Calculated properties

[HSE] Cd4SSeTe2 (R3m), +0.5% biaxial strain in the (0001) plane: volume = 31 Å³ per atom
[r²SCAN] tetragonal magnesium yttrium gallium silicide (Mg2Y6GaSi3) (I4mm, tetragonal): volume = 24 Å³ per atom
[r²SCAN] Ti2MoAlN2 (Imm2), at 16 GPa: mean density of states in a window of roughly ±0.2 eV centred on E_F = 0.594 states/eV per atom
[GGA-PBEsol] Cs2SnCl2I2 (I4/mmm): lowest optical phonon frequency at Γ (imaginary shown as negative) = 24.68 cm^-1
[HSE] SrCaSe4 (C2): volume = 28 Å³ per atom
[HSE] rhombohedral indium gallium phosphide (In2Ga5P7) (R3m, rhombohedral): computed E_g^dir = 1.756 eV, orientationally averaged effective hole mass (harmonic average) = 0.319 m0
[HSE] tetragonal indium aluminum nitride (In4AlN5) (I-4m2, tetragonal): computed E_g^dir = 1.065 eV
[GGA-PBEsol] tetragonal intermetallic CdSn3 (I4/mmm, tetragonal), on the lattice of InSn3: direction-averaged Drude plasma frequency = 8.704 eV, ab-plane unscreened plasma frequency = 8.346 eV, Drude plasma frequency for light polarized along c = 9.378 eV, (ρλ)_avg over directions = 8.178 10⁻¹⁶ Ω m², in-plane ρ_0 × λ (⊥ c) = 8.801 10⁻¹⁶ Ω m², ρλ along the c-axis = 7.165 10⁻¹⁶ Ω m²
[HSE] rhombohedral cesium copper arsenide (Cs5CuAs2) (R-3m, rhombohedral): ΔH_f = -0.3 eV/atom
[r²SCAN] orthorhombic intermetallic ZrRuGa (Imma, orthorhombic): computed band gap = 0.0 eV
[GGA-PBEsol] orthorhombic TiAgCuFr2S4 (C222, orthorhombic): isotropic aggregate V_S = 1.895 km/s, Debye temperature Θ_D from the average sound velocity = 211.3 K
[SevenNet-l3i5 (machine-learned potential)] trigonal intermetallic Cu3AuInSn (P3m1, trigonal) (remark: without LO-TO splitting): highest phonon wavenumber at q = 0 (without LO–TO splitting) = 152 cm^-1
[r2SCAN+SOC] orthorhombic Ge2Si5C (Amm2, orthorhombic): mean density of states in a window of roughly ±0.4 eV centred on E_F = 0.072 states/eV per atom
[MVS] trigonal barium mercury cadmium arsenide (Ba3Hg2Cd2As4) (P-3m1, trigonal): mean density of states in a window of roughly ±0.4 eV centred on E_F = 0.370 states/eV per atom
[HSEsol] Au2Ca2BiSb (P-4m2): computed band gap = 0.0 eV
[GGA-PBEsol] tetragonal intermetallic HfZr2Cu (P4/mmm, tetragonal), +1.6% biaxial strain in the (001) plane: mean density of states in a window of roughly ±0.2 eV centred on E_F = 0.909 states/eV per atom, average v_F = 2.967 10⁵ m/s, strain-induced change in total energy = 4.215 meV atom⁻¹, average in-plane stress (σ_xx + σ_yy)/2 (tensile > 0) = 1.964 GPa
[r2SCAN+rVV10] orthorhombic indium gallium telluride (InGaTe3) (Cmc2_1, orthorhombic): volume = 32 Å³ per atom
[HSE] Mg2CoZn2In (C2/m): volume = 17 Å³ per atom
[PBEsol+SOC] tetragonal intermetallic V2RhGa (P4/mmm, tetragonal) (remark: doubtful): average v_F = 2.963 10⁵ m/s
[HSE] rhombohedral Zn4MgSe3Te2 (R3m, rhombohedral), +2% biaxial strain in the (0001) plane (remark: without LO-TO splitting): highest phonon wavenumber at q = 0 (without LO–TO splitting) = 302 cm^-1
[GGA-PBEsol] WCuSe2 (P63mc): ΔH_f = 0.0 eV/atom
[DFT-LDA] cubic intermetallic TiNb3 (Fm-3m, cubic), on the lattice of TiW3: mean density of states in a window of roughly ±0.2 eV centred on E_F = 1.579 states/eV per atom, average v_F = 4.575 10⁵ m/s
[GGA-PBEsol] Zr2NbAu (P4/mmm): mean density of states in a window of roughly ±0.2 eV centred on E_F = 1.007 states/eV per atom, Hill shear modulus = 40.65 GPa, E_VRH = 111.2 GPa, elastic modulus C11 = 175.2 GPa, elastic modulus C12 = 140.1 GPa, elastic modulus C13 = 114.4 GPa
[r2SCAN+D3(BJ)+SOC] rhombohedral CuRb5SbAs (R3m, rhombohedral) (remark: doubtful): orientationally averaged effective hole mass (harmonic average) = 1.292 m0